First-principles data

Crystal & Space group & Case & Functional & Remark & Heat of formation [eV/atom] \\
\hline
orthorhombic Co2RhIrZr4 & Amm2, no. 38 & - & MACE-MPA-0 (machine-learned potential) & - & -0.53 \\
tetragonal Sn2Au3Co3 & P-4m2, no. 115 & - & MACE-MPA-0 (machine-learned potential) & - & 0.13 \\
orthorhombic Zn3Pt5 & Pbam, no. 55 & - & PET-OMAD-S (machine-learned potential) & - & -0.44 \\
monoclinic Bi2Ag2LiRb3 & Pm, no. 6 & - & GGA-PBEsol & - & -0.24 \\
Sc4AsTeSeS & Imma & Imma order with 50% unlike pairs & BEEF-vdW & - & -1.49 \\
monoclinic MgSr2GeN & P21/m, no. 11 & - & r²SCAN & - & -0.64 \\
orthorhombic SnSc4Se3 & Cmmm, no. 65 & - & r²SCAN & - & -1.54 \\
ScAl2SiNO & R-3m & - & LDA & doubtful: it includes the strain energy of another functional's geometry & -1.61 \\
monoclinic As3Al2N3P2 & Cm, no. 8 & - & GGA-PBEsol & - & -0.08 \\
HfMnCoRh & F-43m & - & GGA-PBEsol & - & -0.38 \\
trigonal Al3GaP3As & P3m1, no. 156 & - & r²SCAN & - & -0.65 \\
monoclinic GaAgMgSe3 & Cm, no. 8 & - & PET-OMat-S+D3(BJ) (machine-learned potential) & - & -0.65 \\